Relaxed structures from a DFT study of interstitial C near the interface of Al2O3 on 4H-SiC(0001)

They can include metastable forms and reference structures, such as a clean host or a free molecule. Learned potentials proposed many of the starting structures, and made any amorphous part.

A periodic cell (Al50C76H4O81Si75, charge +2), relaxed in r2SCAN:
286
Lattice="11.0974 0 0 -0.4268 11.0892 0 0.2194 0.2714 24.2736" pbc="T T T"
C 8.161 0.782 0.145
C 10.311 3.067 0.245
C 7.297 3.728 0.237
C 4.263 4.424 0.186
C 6.479 6.646 0.224
C 0.419 8.197 0.21
C 5.579 9.618 0.186
C 0.043 0.091 0.323
C 5.159 1.502 0.321
C 3.422 7.489 0.26
C 8.655 8.896 0.29
C 2.565 10.461 0.292
C 2.191 2.325 0.388
C 1.274 5.227 0.39
C 9.446 5.966 0.436
Si 6.466 0.253 0.826
Si 8.593 2.509 0.817
Si 4.73 6.173 0.771
Si 6.878 8.386 0.815
Si 0.442 1.833 0.919
Si 5.588 3.255 0.859
Si 7.718 5.438 0.916
Si 1.691 7.006 0.871
Si 3.911 9.189 0.897
Si 0.853 9.885 0.9
Si 8.988 10.666 0.878
Si 3.473 1.06 0.987
Si 2.62 4.044 1.017
Si 9.9 7.685 1.007
Si 10.69 4.732 1.074
C 6.457 0.286 2.736
C 8.589 2.511 2.741
C 4.726 6.216 2.709
C 6.893 8.427 2.728
C 3.459 1.049 2.83
C 0.48 1.798 2.803
C 5.589 3.258 2.76
C 7.722 5.462 2.799
C 1.741 6.961 2.778
C 3.877 9.191 2.772
C 0.9 9.916 2.787
C 9.012 10.657 2.771
C 2.605 4.017 2.859
C 10.707 4.733 2.899
C 9.872 7.696 2.857
Si 1.744 0.549 3.432
Si 9.858 1.293 3.412
Si 6.88 2.019 3.377
Si 3.9 2.78 3.444
Si 8.986 4.226 3.446
Si 6.008 4.987 3.397
Si 3.037 5.753 3.424
Si 8.151 7.194 3.422
Si 5.174 7.937 3.366
Si 2.175 8.683 3.419
Si 10.289 9.43 3.434
Si 7.305 10.152 3.391
Si 4.33 10.899 3.416
Si 0.899 3.505 3.48
Si 0.052 6.471 3.475
C 1.753 0.549 5.32
C 9.864 1.293 5.31
C 6.876 2.023 5.285
C 3.895 2.772 5.325
C 9.001 4.239 5.331
C 6.015 4.991 5.296
C 3.037 5.739 5.319
C 8.155 7.205 5.314
C 5.17 7.943 5.277
C 2.183 8.682 5.315
C 10.295 9.431 5.32
C 7.304 10.155 5.291
C 4.319 10.899 5.303
C 0.905 3.505 5.352
C 0.054 6.466 5.351
Si 6.452 0.298 5.918
Si 3.465 1.043 5.932
Si 0.475 1.777 5.949
Si 8.575 2.516 5.935
Si 5.607 3.264 5.925
Si 2.615 4.008 5.947
Si 7.724 5.481 5.933
Si 4.747 6.225 5.93
Si 9.865 7.705 5.945
Si 6.873 8.435 5.927
Si 3.895 9.174 5.928
Si 0.905 9.912 5.945
Si 9.008 10.656 5.93
Si 10.714 4.737 5.959
Si 1.758 6.962 5.959
C 6.444 0.296 7.805
C 3.467 1.047 7.816
C 0.481 1.776 7.836
C 8.575 2.517 7.825
C 5.613 3.27 7.815
C 2.618 4.005 7.834
C 10.718 4.736 7.845
C 7.739 5.489 7.818
C 4.751 6.224 7.823
C 9.872 7.708 7.829
C 6.872 8.434 7.82
C 3.893 9.177 7.827
C 0.912 9.908 7.836
C 9.01 10.655 7.817
C 1.758 6.956 7.85
Si 8.141 0.785 8.434
Si 5.178 1.54 8.429
Si 10.286 3.002 8.449
Si 4.33 4.498 8.443
Si 8.578 8.927 8.448
Si 10.725 11.135 8.448
Si 2.195 2.277 8.452
Si 7.317 3.777 8.451
Si 1.332 5.226 8.467
Si 9.443 5.989 8.459
Si 6.461 6.706 8.463
Si 3.47 7.451 8.457
Si 0.478 8.189 8.481
Si 5.601 9.664 8.464
Si 2.617 10.419 8.457
C 8.12 0.774 10.326
C 5.18 1.555 10.309
C 10.272 2.99 10.341
C 4.332 4.489 10.343
C 9.463 6.007 10.339
C 8.571 8.929 10.331
C 10.727 11.124 10.342
C 2.201 2.284 10.368
C 7.33 3.796 10.367
C 1.334 5.212 10.379
C 6.47 6.694 10.36
C 3.463 7.445 10.357
C 0.49 8.191 10.41
C 5.593 9.657 10.381
C 2.626 10.436 10.366
Si 0.479 1.77 10.91
Si 8.549 2.49 10.883
Si 5.632 3.271 10.907
Si 2.63 4.005 10.945
Si 3.887 9.166 10.946
Si 8.989 10.647 10.895
Si 6.411 0.301 10.979
Si 3.493 1.077 10.973
Si 10.698 4.732 10.956
Si 7.792 5.528 11.03
Si 4.764 6.217 10.953
Si 1.763 6.926 10.966
Si 9.855 7.729 10.988
Si 6.872 8.414 11.008
Si 0.93 9.929 10.983
H 0.536 1.71 12.392
O 8.379 2.387 12.539
O 10.6 4.683 12.546
H 4.713 6.184 12.451
O 9.019 10.7 12.541
O 6.19 0.383 12.625
O 5.639 3.208 12.589
O 2.788 4.017 12.64
O 1.876 6.881 12.64
O 6.886 8.246 12.61
O 3.769 9.235 12.612
O 3.619 1.174 12.671
O 8.028 5.642 12.691
O 9.711 7.903 12.657
O 1.001 9.856 12.659
Al 4.098 2.968 13.524
Al 4.269 10.83 13.481
Al 9.262 4.185 13.596
Al 8.059 7.384 13.583
Al 2.157 8.479 13.623
Al 9.502 1.053 13.704
Al 6.894 2.303 13.726
Al 9.983 9.434 13.709
Al 2.594 5.478 13.891
O 10.233 2.645 14.039
O 10.379 11.102 14.419
O 7.953 1.003 14.626
O 5.114 1.943 14.647
O 7.694 3.74 14.573
O 2.775 10.109 14.597
Al 1.023 10.76 14.577
O 3.944 4.41 14.731
O 2.951 7.12 14.726
O 0.482 8.837 14.716
O 8.582 8.89 14.661
Al 0.614 2.981 14.816
O 1.27 4.639 14.892
O 1.776 1.604 15.038
O 9.74 5.221 15.047
O 5.187 10.429 15.116
O 7.573 6.773 15.271
Al 7.893 5.078 15.719
Al 6.694 11.127 15.783
Al 0.118 5.514 15.97
Al 3.871 9.581 16.06
Al 4.784 1.363 16.268
Al 8.085 8.312 16.261
Al 4.437 4.408 16.418
O 11.006 2.603 16.523
O 0.984 6.916 16.549
Al 2.862 7.155 16.487
Al 0.414 8.634 16.546
O 0.73 10.632 16.497
Al 1.056 1.308 16.663
O 6.222 4.395 16.767
O 4.566 7.981 16.848
O 6.435 1.367 16.905
O 2.35 8.858 16.894
O 7.291 9.957 16.961
O 3.545 11.078 17.022
O 4.09 2.776 17.148
O 9.717 8.424 17.08
O 9.545 11.268 17.134
O 8.846 4.979 17.289
O 3.24 5.531 17.274
Al 6.786 2.953 17.709
Al 10.052 3.581 17.749
O 0.323 4.784 17.675
O 7.28 7.401 17.794
Al 1.968 10.46 17.815
O 8.474 2.679 18.146
C 9.704 0.497 18.178
O 1.948 1.195 18.171
Al 5.594 7.737 18.273
Al 1.872 5.202 18.447
Al 8.493 6.259 18.397
Al 3.347 2.174 18.641
O 0.53 9.01 18.615
Al 7.054 10.299 18.749
Al 9.917 8.664 18.874
O 5.537 9.435 18.99
O 2.36 3.577 19.221
O 10.544 2.674 19.293
O 6.057 3.421 19.372
O 9.775 6.989 19.359
O 2.578 10.093 19.391
O 4.577 1.142 19.507
O 8.391 9.428 19.511
O 7.32 0.826 19.6
Al 8.947 1.759 19.638
O 5.309 6.436 19.571
O 1.705 6.481 19.707
Al 4.238 10.391 19.744
O 8.038 5.352 19.815
Al 1.795 8.433 19.836
Al 6.356 5.062 20.023
Al 0.972 2.868 20.118
Al 5.85 2.015 20.501
O 3.472 8.245 20.512
O 1.497 1.37 20.99
Al 9.393 6.194 20.959
Al 4.381 6.951 21.14
O 10.267 9.716 21.059
O 9.599 1.172 21.233
O 0.651 4.2 21.198
Al 8.571 9.208 21.423
Al 11.155 0.288 21.537
Al 1.467 5.838 21.457
O 1.403 8.953 21.542
O 4.512 10.369 21.496
O 4.387 2.564 21.613
O 3.385 5.501 21.62
O 8.256 7.406 21.611
O 10.958 6.833 21.719
O 7.228 2.343 21.759
O 6.405 5.141 21.841
O 5.743 7.909 21.858
O 7.283 10.358 21.924
O 9.229 4.659 22.039
Al 2.936 1.452 22.142
Al 3.019 9.352 22.079
Al 8.245 0.929 22.439
Al -0.022 8.51 22.541
Al 5.771 9.61 22.506
Al 7.628 3.955 22.564
Al 3.901 4.086 22.641
Al 6.889 6.807 22.571
Al 10.84 4.195 22.772
O 2.694 10.96 23.028
O 3.531 7.999 23.082
O 9.33 9.108 23.144
O 0.39 0.444 23.172
O 2.557 2.835 23.177
O 1.202 5.278 23.231
H 5.352 1.762 23.5
H 9.726 6.289 23.623

A periodic cell (Al50C76H4O81Si75, charge +2), relaxed in r2SCAN:
286
Lattice="11.0974 0 0 -0.4268 11.0892 0 0.2194 0.2714 24.2736" pbc="T T T"
C 8.156 0.821 0.157
C 10.308 3.09 0.239
C 4.271 4.445 0.194
C 6.488 6.677 0.22
C 8.695 8.931 0.213
C 5.569 9.653 0.192
C 0.047 0.105 0.303
C 5.158 1.529 0.326
C 7.297 3.767 0.253
C 3.411 7.516 0.269
C 0.446 8.198 0.253
C 2.564 10.485 0.296
C 2.196 2.345 0.386
C 1.279 5.243 0.392
C 9.449 5.989 0.438
Si 6.466 0.284 0.832
Si 8.589 2.54 0.823
Si 4.733 6.197 0.762
Si 6.884 8.42 0.776
Si 8.99 10.701 0.848
Si 0.446 1.854 0.9
Si 5.592 3.279 0.867
Si 7.718 5.465 0.923
Si 1.708 7.006 0.906
Si 3.908 9.213 0.9
Si 0.86 9.91 0.906
Si 3.475 1.083 0.99
Si 2.626 4.059 1.015
Si 9.902 7.705 1.002
Si 10.694 4.747 1.073
C 6.457 0.303 2.738
C 8.589 2.529 2.744
C 4.729 6.23 2.702
C 6.906 8.447 2.701
C 9.013 10.667 2.748
C 3.461 1.062 2.831
C 0.48 1.808 2.789
C 5.591 3.271 2.765
C 7.723 5.479 2.802
C 1.744 6.967 2.795
C 9.869 7.712 2.846
C 3.878 9.204 2.772
C 0.902 9.927 2.786
C 2.607 4.029 2.857
C 10.706 4.745 2.897
Si 1.746 0.561 3.425
Si 9.858 1.305 3.4
Si 6.882 2.033 3.38
Si 3.903 2.792 3.444
Si 8.986 4.239 3.449
Si 6.01 4.998 3.396
Si 3.043 5.76 3.427
Si 8.15 7.208 3.416
Si 5.181 7.949 3.35
Si 2.179 8.692 3.418
Si 10.287 9.444 3.424
Si 7.308 10.166 3.378
Si 4.333 10.912 3.415
Si 0.901 3.515 3.473
Si 0.05 6.48 3.472
C 1.754 0.552 5.311
C 9.864 1.296 5.301
C 6.878 2.027 5.285
C 3.897 2.776 5.323
C 0.907 3.509 5.345
C 9.002 4.242 5.332
C 6.018 4.991 5.293
C 3.041 5.74 5.318
C 0.05 6.47 5.345
C 8.156 7.206 5.308
C 5.179 7.942 5.261
C 2.184 8.683 5.306
C 10.291 9.434 5.308
C 7.306 10.158 5.278
C 4.322 10.902 5.298
Si 6.457 0.301 5.913
Si 3.468 1.045 5.921
Si 0.477 1.781 5.938
Si 8.575 2.518 5.936
Si 5.609 3.265 5.927
Si 2.619 4.009 5.946
Si 7.724 5.481 5.936
Si 4.752 6.223 5.924
Si 1.757 6.961 5.95
Si 9.863 7.707 5.938
Si 6.877 8.437 5.916
Si 3.901 9.17 5.909
Si 0.904 9.911 5.928
Si 9.007 10.659 5.92
Si 10.715 4.74 5.956
C 6.452 0.291 7.802
C 3.47 1.038 7.802
C 0.485 1.774 7.821
C 8.575 2.513 7.828
C 5.614 3.259 7.817
C 2.622 3.997 7.833
C 10.719 4.734 7.84
C 7.737 5.478 7.824
C 4.755 6.211 7.812
C 1.754 6.944 7.837
C 9.867 7.703 7.822
C 6.878 8.429 7.806
C 3.899 9.158 7.797
C 0.909 9.896 7.812
C 9.009 10.651 7.806
Si 8.149 0.782 8.439
Si 5.18 1.531 8.425
Si 2.201 2.268 8.441
Si 10.288 2.999 8.438
Si 3.469 7.43 8.434
Si 8.58 8.926 8.444
Si 5.602 9.653 8.438
Si 2.622 10.397 8.409
Si 10.725 11.13 8.417
Si 7.31 3.765 8.472
Si 4.336 4.484 8.452
Si 1.334 5.214 8.468
Si 9.441 5.984 8.459
Si 6.459 6.704 8.455
Si 0.474 8.174 8.466
C 8.137 0.767 10.343
C 5.179 1.526 10.31
C 10.281 2.981 10.324
C 9.456 5.999 10.34
C 6.465 6.696 10.346
C 3.458 7.407 10.32
C 8.575 8.929 10.333
C 5.59 9.639 10.344
C 2.632 10.389 10.293
C 10.735 11.114 10.3
C 2.217 2.258 10.362
C 7.315 3.771 10.404
C 4.341 4.466 10.352
C 1.335 5.187 10.377
C 0.483 8.168 10.399
Si 6.421 0.274 10.947
Si 3.494 1.007 10.913
Si 0.487 1.756 10.868
Si 8.57 2.49 10.907
Si 4.763 6.199 10.946
Si 3.883 9.116 10.89
Si 0.94 9.908 10.895
Si 9.017 10.643 10.905
Si 5.609 3.233 10.979
Si 2.643 3.985 10.968
Si 10.696 4.722 10.95
Si 7.773 5.519 11.019
Si 1.765 6.9 10.964
Si 9.848 7.721 10.996
Si 6.866 8.417 10.987
H 0.538 1.677 12.356
H 4.723 6.191 12.439
O 10.566 4.669 12.533
O 3.778 9.131 12.544
O 6.228 0.301 12.593
O 3.54 0.923 12.625
O 8.504 2.411 12.575
O 5.56 3.07 12.646
O 2.804 3.99 12.643
O 1.867 6.857 12.625
O 6.89 8.318 12.606
O 1.04 9.915 12.572
O 9.15 10.714 12.556
O 7.948 5.697 12.658
O 9.685 7.933 12.68
Al 4.351 10.655 13.409
Al 8.055 7.338 13.477
Al 2.131 8.418 13.646
Al 9.681 1.071 13.713
Al 3.918 2.783 13.712
Al 9.386 4.04 13.66
Al 10.195 9.482 13.706
Al 6.914 2.25 13.777
Al 1.876 0.21 13.871
Al 2.642 5.391 13.916
O 10.407 2.62 14.143
O 10.747 11.186 14.302
O 2.239 1.886 14.536
O 2.818 10.164 14.478
O 8.057 0.904 14.55
O 7.764 3.698 14.574
O 0.482 8.607 14.583
O 5.228 1.812 14.695
O 3.044 7.064 14.676
O 8.484 9.189 14.662
O 3.98 4.34 14.761
O 1.316 4.555 14.927
O 5.348 10.103 14.888
Al 0.802 2.816 15.022
O 9.781 5.18 15.043
Al 7.131 10.396 15.042
O 7.704 6.824 15.204
Al 7.972 5.074 15.687
Al 0.183 5.51 15.911
Al 3.978 9.547 15.939
Al 8.151 8.282 16.267
Al 4.995 1.336 16.358
Al 4.497 4.367 16.436
Al 2.965 7.136 16.444
Al 0.551 8.594 16.374
O 1.132 6.849 16.503
O 11.045 2.334 16.614
O 2.412 8.897 16.63
O 6.287 4.352 16.758
O 9.833 8.162 16.846
O 7.35 9.942 16.79
O 0.427 10.447 16.814
O 4.616 7.988 16.856
O 3.651 11.041 16.896
O 4.149 2.735 17.136
O 6.484 1.273 17.278
O 8.865 4.982 17.279
O 3.329 5.518 17.271
Al 0.298 0.863 17.515
O 0.362 4.73 17.579
Al 2.053 10.459 17.629
Al 10.1 3.549 17.697
Al 6.854 2.976 17.819
O 7.332 7.438 17.781
O 8.557 2.688 18.131
O 1.943 1.098 18.192
Al 5.672 7.903 18.277
Al 6.8 10.848 18.305
Al 1.903 5.204 18.372
Al 8.476 6.234 18.387
Al 10.191 8.46 18.536
O 0.769 8.567 18.473
Al 3.297 2.154 18.565
O 10.002 0.303 18.712
O 5.531 9.653 18.857
O 10.655 2.68 19.238
O 2.379 3.582 19.172
O 2.621 9.992 19.227
O 9.734 7.005 19.342
C 9.423 10.091 19.267
O 6.036 3.534 19.4
O 4.53 1.199 19.515
O 8.086 9.854 19.533
Al 9.061 1.725 19.567
O 5.342 6.591 19.599
O 7.296 1.07 19.685
O 1.755 6.385 19.723
Al 4.207 10.479 19.699
O 8.018 5.395 19.835
Al 1.827 8.381 19.814
Al 6.327 5.161 20.035
Al 1.022 2.93 20.114
Al 5.873 2.093 20.49
O 3.375 8.234 20.639
O 9.983 10.113 20.695
O 1.512 1.441 21.009
Al 9.366 6.26 20.953
O 0.645 4.208 21.221
Al 4.383 6.987 21.177
O 9.578 1.436 21.316
Al 1.512 5.799 21.442
Al 8.465 9.319 21.434
Al 11.11 0.505 21.529
O 1.238 9.105 21.483
O 4.431 10.393 21.464
O 4.396 2.598 21.624
O 3.421 5.51 21.647
O 8.217 7.512 21.562
O 10.97 6.852 21.702
O 7.128 2.447 21.872
O 6.383 5.244 21.856
O 5.702 7.996 21.911
O 7.244 10.468 22.017
Al 2.977 1.487 22.13
O 9.204 4.754 22.061
Al 2.92 9.382 22.077
Al 8.194 1.071 22.447
Al 5.707 9.711 22.507
Al 7.597 4.04 22.579
Al 6.876 6.891 22.568
Al 0.061 8.4 22.648
Al 3.933 4.095 22.652
Al 10.812 4.235 22.768
O 9.441 9.151 23.021
O 2.675 10.992 23.041
O 0.366 0.383 23.149
O 3.433 8.029 23.104
O 2.572 2.856 23.182
O 1.19 5.318 23.234
H 5.359 1.795 23.506
H 9.708 6.296 23.623

A periodic cell (Al50C76H4O81Si75, charge +2), relaxed in r2SCAN:
286
Lattice="11.0974 0 0 -0.4268 11.0892 0 0.2194 0.2714 24.2736" pbc="T T T"
C 8.165 0.778 0.136
C 10.312 3.06 0.217
C 7.302 3.743 0.249
C 4.281 4.441 0.211
C 5.572 9.627 0.194
C 0.047 0.068 0.253
C 5.166 1.512 0.328
C 6.477 6.652 0.264
C 3.404 7.515 0.276
C 0.45 8.17 0.275
C 8.695 8.885 0.342
C 2.572 10.476 0.297
C 2.215 2.334 0.382
C 1.279 5.214 0.369
C 9.45 5.965 0.448
Si 6.472 0.262 0.827
Si 8.594 2.507 0.807
Si 4.722 6.187 0.79
Si 6.872 8.391 0.826
Si 0.457 1.823 0.862
Si 5.598 3.264 0.873
Si 7.723 5.437 0.936
Si 1.712 6.979 0.908
Si 3.906 9.201 0.91
Si 0.866 9.891 0.896
Si 9.001 10.681 0.873
Si 3.483 1.069 0.995
Si 2.631 4.043 1.013
Si 10.698 4.716 1.059
Si 9.918 7.661 1.057
C 6.462 0.285 2.736
C 8.594 2.507 2.733
C 4.725 6.218 2.719
C 6.9 8.427 2.731
C 3.466 1.047 2.833
C 0.484 1.781 2.763
C 5.595 3.256 2.768
C 7.726 5.459 2.81
C 1.746 6.943 2.796
C 3.88 9.192 2.779
C 0.902 9.911 2.778
C 9.016 10.651 2.763
C 2.609 4.014 2.855
C 10.712 4.721 2.887
C 9.88 7.682 2.884
Si 1.749 0.544 3.419
Si 9.864 1.289 3.399
Si 6.886 2.016 3.379
Si 3.905 2.777 3.445
Si 8.991 4.218 3.446
Si 6.011 4.983 3.403
Si 3.042 5.741 3.436
Si 8.152 7.186 3.433
Si 5.176 7.935 3.37
Si 2.178 8.675 3.416
Si 10.292 9.426 3.433
Si 7.309 10.152 3.389
Si 4.337 10.899 3.419
Si 0.905 3.491 3.462
Si 0.059 6.451 3.485
C 1.755 0.539 5.305
C 9.868 1.286 5.298
C 6.881 2.015 5.283
C 3.9 2.765 5.322
C 0.909 3.493 5.337
C 9.005 4.229 5.329
C 6.019 4.98 5.297
C 3.042 5.726 5.322
C 8.156 7.193 5.317
C 5.177 7.93 5.272
C 2.183 8.669 5.303
C 10.294 9.422 5.312
C 7.307 10.147 5.284
C 4.325 10.891 5.3
C 0.055 6.451 5.352
Si 6.458 0.291 5.916
Si 3.468 1.035 5.92
Si 0.479 1.769 5.936
Si 8.578 2.507 5.935
Si 5.611 3.254 5.928
Si 2.619 3.996 5.945
Si 7.726 5.467 5.939
Si 4.752 6.211 5.93
Si 9.866 7.693 5.941
Si 6.877 8.425 5.922
Si 3.898 9.159 5.912
Si 0.905 9.9 5.927
Si 9.009 10.649 5.92
Si 10.718 4.723 5.957
Si 1.76 6.948 5.953
C 6.451 0.285 7.802
C 3.47 1.032 7.798
C 0.486 1.767 7.817
C 8.575 2.507 7.826
C 5.615 3.253 7.816
C 2.622 3.99 7.83
C 10.72 4.724 7.838
C 7.737 5.471 7.824
C 4.756 6.204 7.814
C 1.756 6.937 7.835
C 9.869 7.695 7.82
C 6.878 8.422 7.808
C 3.897 9.151 7.797
C 0.909 9.889 7.807
C 9.009 10.646 7.804
Si 8.149 0.777 8.439
Si 5.179 1.526 8.423
Si 2.2 2.264 8.44
Si 10.288 2.991 8.438
Si 3.468 7.423 8.435
Si 8.581 8.921 8.441
Si 5.601 9.646 8.437
Si 2.621 10.392 8.406
Si 10.726 11.124 8.413
Si 7.31 3.76 8.472
Si 4.335 4.478 8.452
Si 1.335 5.208 8.467
Si 9.442 5.976 8.456
Si 6.46 6.698 8.457
Si 0.477 8.168 8.462
C 8.134 0.768 10.342
C 5.176 1.526 10.305
C 10.281 2.978 10.321
C 9.458 5.997 10.333
C 6.465 6.698 10.346
C 3.456 7.402 10.318
C 8.576 8.93 10.328
C 5.585 9.636 10.337
C 2.628 10.388 10.286
C 10.736 11.114 10.292
C 2.215 2.26 10.358
C 7.315 3.774 10.4
C 4.339 4.465 10.35
C 1.336 5.186 10.374
C 0.487 8.165 10.388
Si 6.417 0.272 10.938
Si 3.49 1.007 10.904
Si 0.488 1.755 10.866
Si 8.568 2.494 10.907
Si 10.697 4.72 10.944
Si 4.764 6.199 10.946
Si 3.875 9.112 10.883
Si 0.936 9.905 10.887
Si 9.018 10.646 10.9
Si 5.608 3.234 10.974
Si 2.642 3.987 10.971
Si 7.775 5.526 11.022
Si 1.763 6.898 10.967
Si 9.853 7.719 10.983
Si 6.866 8.421 10.981
H 0.545 1.674 12.352
H 4.726 6.194 12.438
O 10.575 4.671 12.524
O 3.75 9.127 12.532
O 9.162 10.728 12.547
O 6.213 0.288 12.577
O 3.524 0.92 12.612
O 8.5 2.437 12.573
O 5.561 3.084 12.638
O 2.799 4.005 12.647
O 1.855 6.861 12.63
O 6.896 8.343 12.601
O 1.018 9.91 12.564
O 7.953 5.724 12.656
O 9.711 7.937 12.658
Al 4.319 10.656 13.378
Al 8.082 7.377 13.472
Al 9.694 1.071 13.727
Al 3.916 2.817 13.722
Al 9.402 4.044 13.657
Al 2.117 8.431 13.653
Al 10.229 9.495 13.68
Al 6.923 2.273 13.775
Al 1.88 0.243 13.857
Al 2.619 5.405 13.932
O 10.416 2.625 14.136
O 10.763 11.199 14.296
O 8.047 0.888 14.511
O 2.248 1.911 14.533
O 2.801 10.193 14.463
O 7.773 3.711 14.583
O 0.48 8.635 14.6
O 8.51 9.165 14.593
O 5.242 1.85 14.679
O 3.03 7.089 14.683
O 3.985 4.38 14.758
O 5.318 10.084 14.81
Al 7.104 10.346 14.886
O 1.312 4.55 14.965
O 9.788 5.218 15.01
Al 0.79 2.796 15.067
O 7.693 6.855 15.195
Al 7.986 5.119 15.656
Al 0.17 5.52 15.926
Al 3.979 9.591 15.923
Al 8.14 8.316 16.235
Al 5.048 1.415 16.348
Al 4.51 4.445 16.428
Al 2.936 7.194 16.448
Al 0.541 8.666 16.397
O 1.108 6.878 16.495
O 10.995 2.331 16.616
O 2.392 8.972 16.608
O 7.248 9.896 16.637
O 6.302 4.474 16.771
O 4.594 8.05 16.878
O 9.806 8.234 16.856
O 0.374 10.491 16.939
O 3.727 11.097 16.877
O 4.211 2.807 17.127
O 6.588 1.441 17.202
O 8.887 5.031 17.234
O 3.323 5.571 17.264
O 0.35 4.738 17.631
Al 2.065 10.589 17.597
Al 0.145 0.894 17.736
Al 10.11 3.531 17.707
Al 6.874 3.122 17.846
O 7.363 7.495 17.804
Al 7.014 11.072 18.041
O 1.998 1.191 18.125
O 9.264 0.355 18.272
Al 5.708 8 18.253
O 8.539 2.947 18.397
Al 1.915 5.229 18.37
Al 8.428 6.213 18.386
Al 3.339 2.213 18.539
Al 10.192 8.378 18.534
O 0.772 8.461 18.457
O 5.734 9.739 18.842
O 10.784 2.371 19.117
O 2.71 9.975 19.144
O 2.418 3.63 19.17
O 5.982 3.558 19.403
O 9.688 6.966 19.363
O 4.536 1.234 19.497
Al 8.986 1.621 19.516
O 5.335 6.627 19.588
Al 4.312 10.522 19.62
O 7.229 1.034 19.699
O 1.782 6.388 19.732
C 10.091 9.957 19.684
O -0.191 10.944 19.656
O 7.957 5.404 19.845
Al 1.861 8.408 19.768
Al 6.272 5.17 20.044
Al 1.069 2.903 20.058
Al 5.893 2.086 20.472
O 3.347 8.246 20.668
O 9.648 9.815 20.9
Al 9.344 6.192 20.962
O 1.616 1.538 21.081
O 0.587 4.194 21.14
Al 4.357 6.984 21.129
O 9.589 1.328 21.243
Al 11.215 0.534 21.439
Al 1.501 5.772 21.416
O 4.429 10.393 21.423
O 1.194 9.144 21.457
O 4.466 2.62 21.638
O 3.426 5.512 21.652
O 10.95 6.839 21.706
O 8.157 7.347 21.679
Al 8.377 9.068 21.845
O 7.162 2.388 21.873
O 6.321 5.154 21.875
O 5.677 7.939 21.939
O 9.199 4.689 22.046
O 7.225 10.359 21.986
Al 3.075 1.52 22.134
Al 2.898 9.412 22.056
Al 8.228 0.999 22.403
Al 5.643 9.671 22.507
Al 7.6 3.973 22.573
Al 6.765 6.764 22.635
Al 3.992 4.115 22.654
Al 10.814 4.19 22.737
Al 0.098 8.364 22.674
O 2.685 11.008 23.042
O 3.419 8.083 23.122
O -0.171 11.335 23.089
O 2.637 2.869 23.195
O 1.186 5.276 23.203
O 9.447 9.004 23.195
H 5.377 1.786 23.508
H 9.71 6.289 23.634
